MgCdZn2Te3S (Cm, monoclinic) by hybrid DFT (HSE06) (remark: doubtful: it includes the strain energy of another functional's geometry) → mixing energy relative to MgCdZn2S4 and MgCdZn2Te4 in the Cm structure 42.74 meV atom⁻¹